DFT results

When orthorhombic ordered In₀.₅Ga₀.₅ (Cmcm) is calculated with GAM (remark: doubtful: it relaxed to a cell whose proportions differ from the given one's by over 8%), the volume is 23.3 Å³/atom.

When Pb4GeSn3 (Cmm2) is calculated with HSE06, the volume is 36.7 Å³/atom.